First-principles data

- CaAgGa$_2$Al [I-4m2]: DFT (r2SCAN) number of electrons in occupied 3p states per Al atom 2.3, centre of gravity of the occupied Al 3p states with respect to the Fermi energy -3.39 eV
- CaCuGe$_2$ [Cmcm]: DFT (r2SCAN) number of electrons in occupied 3d states per Cu atom 9.7, centre of gravity of the occupied Cu 3d states with respect to the Fermi energy -3.65 eV, number of electrons in occupied 4s states per Ge atom 1.5, centre of gravity of the occupied Ge 4s states with respect to the Fermi energy -8.75 eV, number of electrons in occupied 4p states per Ge atom 3.3, centre of gravity of the occupied Ge 4p states with respect to the Fermi energy -3.17 eV
- Ra$_3$Ga$_2$Ge$_4$O$_{14}$ [P321]: DFT (r2SCAN) number of electrons in occupied 4p states per Ge atom 1.0, normalized first moment of the occupied Ge 4p projected density of states about the VBM -4.81 eV, number of electrons in occupied 2p states per O atom 5.1, normalized first moment of the occupied O 2p projected density of states about the VBM -2.73 eV
- CaNi2RhGa4 [R-3m]: DFT (r2SCAN) number of electrons in occupied 3d states per Ni atom 8.9, centre of gravity of the occupied Ni 3d states with respect to the Fermi energy -1.97 eV, number of electrons in occupied 4d states per Rh atom 8.4, centre of gravity of the occupied Rh 4d states with respect to the Fermi energy -3.07 eV, number of electrons in occupied 4s states per Ga atom 1.2, centre of gravity of the occupied Ga 4s states with respect to the Fermi energy -6.71 eV